Calculated properties

Formula & Symmetry & System & Theory & Remark & Surface energy per unit area [J/m2] \\
\hline
Au-Sn-Bi compound Au4Sn2Bi3 & C2/m & (100) slab, slab thickness = 11.8 Å & PBEsol & - & 0.39 \\
Os-Ga compound OsGa2 & Fddd & (001) slab, slab thickness = 10.9 Å & LAK & doubtful: it includes the strain energy of another functional's geometry & 1.61 \\
HgZnSeTe & Pmn21 & (100) slab, slab thickness = 4.3 Å & r²SCAN+SOC & - & 0.18 \\
La2AsTe & R-3m & (10-10) slab, slab thickness = 11.4 Å & HSE12 & doubtful: it includes the strain energy of another functional's geometry & 1.12 \\